Nb4N3 (space group I4/mmm), Pt impurity, rich limits set by the pure elements or spontaneous vacancies, ignoring other compounds by DFT (r2SCAN) (remark: this method missed its lab check) → equilibrium activation energy of diffusion by Nb vacancies, from its most stable site (Nb-rich) 4.84 eV, equilibrium activation energy of diffusion by Nb vacancies, from its most stable site (N-rich) 3.21 eV
monoclinic HfO2 (space group P21/c), Os dopant on a Hf site (Os_Hf), charge +1, spin 3/2, about C1 symmetry, nucleus: Os with 6 O at 1.89 to 2.05 Å, part of the defect and with the most spin by r2SCAN on HSE06 geometries (remark: transition-metal guests' couplings missed their lab check; the orbital term is left out, and may be large; the isotropic part lacks core polarization; in a test radical the isotropic part was over 25% off the all-electron value) → axial ¹⁸⁹Os hyperfine coupling b (A∥ = a + 2b) 4.94 MHz